formula, symmetry, method, result
Ca2InSn3, Cmmm, DFT (r2SCAN), resistivity times mean free path along worst axis 19.0 ×10⁻¹⁶ Ω m²
LaCu2Zn10, Fmmm, DFT (r2SCAN), resistivity times mean free path along worst axis 17.9 ×10⁻¹⁶ Ω m²
La2RuIr3P4, P-4m2, DFT (r2SCAN), resistivity times mean free path along worst axis 52.4 ×10⁻¹⁶ Ω m²
Hf3Nb2Ga3, P6_3/mcm, DFT (r2SCAN), resistivity times mean free path along worst axis 36.1 ×10⁻¹⁶ Ω m²
BaCu5AgP2, P4/mmm, DFT (r2SCAN), resistivity times mean free path along worst axis 27.0 ×10⁻¹⁶ Ω m²
TiRh4Ga3, P4/mmm, DFT (r2SCAN), resistivity times mean free path along worst axis 26.5 ×10⁻¹⁶ Ω m²
Ba3Au2Zn2, Immm, DFT (r2SCAN), resistivity times mean free path along worst axis 31.2 ×10⁻¹⁶ Ω m²
LaHfPt2Al, I-4m2, DFT (r2SCAN), resistivity times mean free path along worst axis 48.7 ×10⁻¹⁶ Ω m²
Hf2NbBi, P4/mmm, DFT (r2SCAN), resistivity times mean free path along worst axis 17.5 ×10⁻¹⁶ Ω m²
Y2AlGe3, Pnma, DFT (r2SCAN), resistivity times mean free path along worst axis 56.4 ×10⁻¹⁶ Ω m²
K4MgF5, I4/m, DFT (r2SCAN), resistivity times mean free path along worst axis 263 ×10⁻¹⁶ Ω m²; spin polarisation of current 17 %
LaIrIn3, Pnma, DFT (r2SCAN), resistivity times mean free path along worst axis 53.3 ×10⁻¹⁶ Ω m²
Ta2RuRh, I4/mmm, DFT (r2SCAN), resistivity times mean free path along worst axis 7.17 ×10⁻¹⁶ Ω m²
ScTaFeRu, P4mm, DFT (r2SCAN), resistivity times mean free path along worst axis 30.5 ×10⁻¹⁶ Ω m²
CaMg2Cu2Si2, R-3m, DFT (r2SCAN), resistivity times mean free path along worst axis 34.2 ×10⁻¹⁶ Ω m²
CaRh4Ge2, P42/mnm, DFT (r2SCAN), resistivity times mean free path along worst axis 23.7 ×10⁻¹⁶ Ω m²
VMoGaC, P63mc, DFT (r2SCAN), resistivity times mean free path along worst axis 64.5 ×10⁻¹⁶ Ω m²
La2Mn2Ni15, R-3m, DFT (r2SCAN), resistivity times mean free path along worst axis 20.2 ×10⁻¹⁶ Ω m²; spin polarisation of current 55 %
SrRhPdGa2, P4/nmm, DFT (r2SCAN), resistivity times mean free path along worst axis 27.1 ×10⁻¹⁶ Ω m²
Nb2BeGe, P21/m, DFT (r2SCAN), resistivity times mean free path along worst axis 27.2 ×10⁻¹⁶ Ω m²
YScPd, Pnma, DFT (r2SCAN), resistivity times mean free path along worst axis 31.2 ×10⁻¹⁶ Ω m²
Mg2Zn3Sn, P6_3/mmc, DFT (r2SCAN), resistivity times mean free path along worst axis 21.1 ×10⁻¹⁶ Ω m²
Mg4Ag5Ga2, P2/m, DFT (r2SCAN), resistivity times mean free path along worst axis 18.1 ×10⁻¹⁶ Ω m²
Ba3Pt8In, R3m, DFT (r2SCAN), resistivity times mean free path along worst axis 29.4 ×10⁻¹⁶ Ω m²